## Cs4ZnBeSn2Te8 in P4_2/nnm
r²SCAN+rVV10 results
total magnetic moment per atom: 0.00 Bohr magnetons per atom

## Ge5SbTe4 in I4/mmm
r²SCAN+rVV10 results
net transport spin polarization along the majority-spin direction: 0.00 %
root mean square Fermi velocity: 6.26 10⁵ m/s
min. plasma freq. over all directions: 2.87 eV
resistivity–mean free path product: 25.1 10⁻¹⁶ Ω m²
resistivity × electron MFP, best axis: 21.8 10⁻¹⁶ Ω m²
ρ × λ (worst-case axis): 36.3 10⁻¹⁶ Ω m²

## WAl in P4/nmm
DFT (PBEsol) results
shear modulus of elasticity: 118 GPa
modulus of elasticity: 294 GPa

## MgAgSb in I-4c2, temperature: 900, bands: hse06, carriers: holes, doping: 19
strained cells' stresses (r²SCAN+rVV10) results
longitudinal modulus C_L as entered in AMSET: 94 GPa

## Cs8Ag in I4/m
DFT (r2SCAN) results
maximum atomic magnetic moment μ_max: 0.04 μB
μ_0M_s: 0.00 T
absolute spin polarisation at the Fermi level: 0.00 %

## Cs2MnO3 in Cmcm
r²SCAN+U results
formation enthalpy: -1.75 eV atom⁻¹

## Cs2BaIr(011) surface in Cmcm
r²SCAN+rVV10 results
surface energy per unit area: 0.21 J/m²

## ScZrZnGa3Al10 in P4mm
DFT (r2SCAN) results
electrical resistivity of a square nanowire 8 nm wide at room temperature (r2SCAN): 19.2 μΩ cm

## LaNiO3 in R-3c
DFT (PBEsol) results
formation enthalpy: -2.25 eV atom⁻¹

## LiCuO2 in C2/m, temperature: 300
Boltzmann equation in the hybrid HSE06 results
mean relative phonon linewidth at room temperature (HSE06): 8.2 %

## Co2NiPt in P4_2/mmc
DFT (r2SCAN) results
formation enthalpy: -0.10 eV atom⁻¹

## CuAu-ordered GaAlN2 in P-4m2, temperature: 300, mass of: Ga, mass: 27.0
Boltzmann equation in r²SCAN, with Ga's mass set to 27 results
average lattice thermal conductivity at room temperature (BTE, r2SCAN) with the atomic mass of one element changed: 236.57 W/mK
lattice thermal conductivity along the most conductive direction at room temperature (BTE, r2SCAN, atomic mass of one element changed): 239.83 W/mK
smallest principal component of the lattice thermal conductivity tensor at room temperature from the Boltzmann transport equation with r²SCAN and a modified mass for one element: 230.04 W/mK
ratio of maximum to minimum directional lattice thermal conductivity at room temperature from the Boltzmann transport equation with r2SCAN and an altered atomic mass for one element: 1.04
direction-averaged κ_L at room temperature without isotope scattering (r2SCAN phonon BTE, modified atomic mass for one element): 247.00 W/mK
average frequency-normalised phonon broadening at room temperature from Boltzmann transport in r2SCAN with a modified mass for one element: 0.20 %

## Ba3ScRuO6 in R-3c
hybrid DFT (HSE06) results
ω_max(Γ) in HSE06 without LO-TO splitting: 599 cm^-1
band strength A of the most intense infrared absorption with the HSE06 hybrid functional: 2043 km/mol per formula unit
total IR intensity per unit volume (HSE06): 47.90 km/mol per Å³
relative contribution of the most intense peak to the total infrared intensity at the HSE06 level: 25 %

## Ag2MgSnSe4 in Pc, temperature: 300, bands: hse06, carriers: holes, doping: 19
AMSET without the carriers' screening of phonons (r²SCAN's bands fitted to HSE06's, with spin-orbit coupling) results
Seebeck coefficient calculated with AMSET at room temperature and a hole concentration of 10¹⁹ cm⁻³: 308 μV/K
p-type PF_max (AMSET, 300 K): 5.1 μW/(cm K²)
maximum p-type power factor along the best axis at room temperature from AMSET: 5.4 μW/(cm K²)
p-type power factor anisotropy at room temperature (AMSET, best-axis peak over worst-axis value at the same doping): 1.1
ZT_max (p-type, T = 300 K, κ_ph assumed): 0.13

## GaSnNbO6 in I-4, gap: HSE06, wavelength: 193, period: 100, width: 30, height: 150
Meep, on r²SCAN with the gap of HSE06 results
WGP extinction ratio at 193 nm: 36.4 dB
WGP transmission T (λ = 193 nm): 28 %

## VWN2 in Pbcm
DFT (r2SCAN) results
formation enthalpy: -0.80 eV atom⁻¹

## LaMg9Pd2 in I4_1/amd
Meep, on r²SCAN results
WGP extinction ratio at 193 nm: 1.0 dB
WGP transmission T (λ = 193 nm): 17 %

## Ba2CuTeO6 in Cmc2_1
r²SCAN+U results
bulk modulus: 94 GPa

## Mg5Ag2Sb4 in I-42m, (112) surface
DFT (r2SCAN) results
surface energy per unit area: 0.43 J/m²

## orthorhombic ZnGeN2 in Pna2_1
DFT (r2SCAN) results
ε_elec from r2SCAN: 5.52

## As2Te3 in P2_1/c
r²SCAN+rVV10 results
shear modulus of elasticity: 9 GPa
modulus of elasticity: 23 GPa

## Ba4YBi2NbO12 in P2/m, gap: G0W0
the Bethe-Salpeter equation (on r²SCAN's bands, from G0W0's gap) results
calculated excitation energy of the lowest bright exciton (using the G0W0 quasiparticle gap): 2.47 eV

## Ta5AlSb2 in I4/mcm
r²SCAN+rVV10 results
total magnetic moment per atom: 0.00 Bohr magnetons per atom

## SrScRhO4 in Pnma
DFT (r2SCAN) results
bulk modulus: 173 GPa

## BiPd4Te7 in R3
DFT (r2SCAN) results
V/N: 24.8 A^3/atom

## Mn2GeAs3 in Imm2
DFT (r2SCAN) results
density: 4.83 g cm⁻³
energy above the convex hull of competing phases: 144 meV per atom
E_coh per atom: 3.33 eV atom⁻¹
DOS at the Fermi level: 0.26 per eV per atom

## LuInO3(11-20) surface in R-3
DFT (r2SCAN) results
surface energy per unit area: 1.46 J/m²

## CoNiP6 in C2/m
DFT (r2SCAN) results
formation enthalpy: -0.41 eV atom⁻¹

## Ca2SnGeTe4 in Cm
hybrid DFT (HSE06) results
calculated minimum direct energy gap: 0.82 eV

## ScAsS3 in Pnma
DFT (r2SCAN) results
calculated energy band gap: 1.21 eV

## LiMnN2(100) surface in I-42d
DFT (r2SCAN) results
surface energy per unit area: 1.42 J/m²

## V2O in P4_2/mnm
DFT (r2SCAN) results
V/N: 11.2 A^3/atom